{"compound": "ordered MgSe₀.₅S₀.₅", "space_group": "P4/mmm", "method": "evGW0", "calculated band-gap energy [eV]": 4.1}
{"compound": "Nb₂MoSe", "space_group": "P4mm", "method": "r²SCAN", "bulk modulus B0 [GPa]": 74}
{"compound": "CsAl5S8", "space_group": "I-4m2", "method": "r²SCAN", "shear modulus [GPa]": 28, "modulus of elasticity [GPa]": 70}
{"compound": "Pd₈Ge", "space_group": "I4/mmm", "method": "r²SCAN", "net magnetic moment μ [μ_B/atom]": 0.0}